Computed values

anti-K2NiF4-type Ca4As2O was studied in r2SCAN with spin–orbit coupling, where its number density of carriers of each sign without doping at 900 K equals 4.3e+15 per cm³. Within DFT (r2SCAN), Cu2MgGeSe4 (I-42m, tetragonal) is found to have an elastic stiffness constant C11 of 85.4 GPa, an elastic stiffness constant C12 of 55.6 GPa, an elastic stiffness constant C13 of 52.3 GPa, an elastic stiffness constant C33 of 80.4 GPa, an elastic stiffness constant C44 of 34.6 GPa and an elastic stiffness constant C66 of 35.7 GPa.